* AuAg9In2 [P4/mmm], neutral Au-on-In antisite, 24-atom cell, from the pure elements: r2SCAN+D3(BJ) (remark: doubtful: it includes the strain energy of another functional's geometry) formation energy -0.02 eV
* CeLaRu4 [F-43m]: PW91 density of states within about 0.4 eV of the Fermi level 1.450 states/eV per atom
* cubic Ca4Te3Se [#221]: PET-MAD-S 1.6 (machine-learned potential) bulk modulus 42 GPa
* orthorhombic BaSrHf2O6 [#63]: DFT-PBE volume 14.3 Å³/atom
* tetragonal Cs4LiFeBr8 [#123]: DFT-PBEsol (remark: doubtful: the moment doesn't fit the electron count, so bands are partly filled on this k-mesh) largest spin moment on one atom 2.516 μB
* YSc2In2N5 [Imm2], (010) surface, 9.2 Å film: DFT (LDA) surface energy 1.13 J/m2
* hexagonal InGaS2 [#186], isolated sheet, 1L: HSE06@PBE theoretical smallest direct gap 2.962 eV
* reidite (ZrSiO4) [I41/a], Hf substituting for Zr, 1 in 4: DFT-PBEsol lattice constant a 4.731 Å, lattice constant c 10.45 Å, mean distance from the doped site to its 8 nearest neighbours 2.187 Å, change in volume per atom -0.305 %
* monoclinic Mo3Se5Te [#8], isolated sheet, 1L: optB86b-vdW (remark: doubtful: it includes the strain energy of another functional's geometry) formation energy -0.52 eV/atom
* cubic Na3AuO [#221]: DFT-PBE bulk modulus 37 GPa
* trigonal Cd2HgS3 [#156]: hybrid DFT (HSE06) theoretical widest gap near the Fermi level 1.323 eV, theoretical gap between filled and empty levels 1.323 eV
* NaI [Fm-3m], (110) surface, 6.8 Å film: DFT (r2SCAN) ionization potential 5.69 eV [expt.: NaI (Fm-3m): ionisation energy = 7.26 eV (photoelectric threshold)]
* chalcopyrite ZnSnP2 [I-42d], neutral P vacancy, 32-atom cell: DFT-PBEsol (remark: doubtful: the moment doesn't fit the electron count, so bands are partly filled on this k-mesh) theoretical widest gap near the Fermi level 0.384 eV, theoretical gap between filled and empty levels 0.000 eV [expt.: undoped ZnSnP2 (I-42d): band gap = 1.62 eV]
* δ-tungsten mononitride [#187], (11-20) slab, slab thickness = 8.5 Å: DFT-PBEsol mean distance to the nearest neighbour 2.119 Å, distance between the film's outermost nuclei 6.973 Å, shortest distance between two atoms 2.081 Å
* trigonal GeSi4C4Sn [#156], carbon-site boron (B_C) (site 1 of 4), on 1 of 12 sublattice sites: DFT (r2SCAN) (remark: doubtful: it includes the strain energy of another functional's geometry) substitution energy -0.22 eV
* monoclinic AlInGa2P3As [#6]: revPBE+D3(BJ) volume 21.7 Å³/atom
* rhombohedral ScInN2 [#166]: DFT-PBE (remark: doubtful) electron effective mass 0.70 m_e
* Al8Se5S3 [P3m1], Zn substituting for Al (site 5 of 8), 1 in 24: PBE+D3(BJ) (remark: doubtful) net spin moment of the cell 0.125 μB, largest spin moment on one atom 0.012 μB
* tetragonal SiGe [#119]: DFT-PBEsol formation energy 0.02 eV/atom
* hcp Tc [P63/mmc], (0001) surface, 13.2 Å film: revPBE work function 4.64 eV [expt.: Tc (P63/mmc): work function = 4.88 eV (polycrystal)]
* B1 indium(III) nitride, (001) slab, slab thickness = 11.6 Å: DFT-PBEsol surface energy 0.93 J/m2
* Ge2CSi7 [Cm]: DFT-PBEsol (remark: doubtful: it includes the strain energy of another functional's geometry) formation energy 0.12 eV/atom
* orthorhombic KHg2 [#74], (110) slab, slab thickness = 6.7 Å: DFT-PBE mean distance to the nearest neighbour 3.313 Å, distance between the film's outermost nuclei 6.099 Å, shortest distance between two atoms 3.144 Å
* Sc2InGaO6 [P-3m1], (10-10) surface, 11.7 Å film: DFT-PBEsol surface energy 0.85 J/m2
* cubic Mg3ZnO4 [#221]: MACE-MPA-0 (machine-learned potential) volume 9.8 Å³/atom
* cubic GdLi [#221], (110) slab, slab thickness = 5.2 Å: DFT-PBEsol (remark: doubtful) density of states within about 0.2 eV of the Fermi level 1.788 states/eV per atom, spin polarisation near the Fermi level -28.31 %
* D019 Mg3Sn: DFT-PBE formation energy -0.11 eV/atom
* cubic tantalum monocarbide, carbon-site nitrogen (N_C), on 1 of 16 sublattice sites: DFT-PBE (remark: doubtful: it includes the strain energy of another functional's geometry) substitution energy -0.77 eV
* rhombohedral LiCd [#166], (10-10) slab, slab thickness = 6.1 Å: PBE+D3 (remark: doubtful: it includes the strain energy of another functional's geometry) surface energy 0.85 J/m2
* orthorhombic WMoO6 [#31], isolated sheet, 2-layer-thick film: DFT (r2SCAN) ionization potential 8.52 eV
* zinc-blende SnGe: DFT-PBEsol lattice constant a 6.116 Å, density 5.554 g/cm³, mean distance to the nearest neighbour 2.648 Å, mean distance from Ge to its 4 nearest neighbours 2.648 Å
* MgZnSe2 [P63mc], (10-10) surface, 7.2 Å film: hybrid DFT (HSE06) theoretical band gap 2.62 eV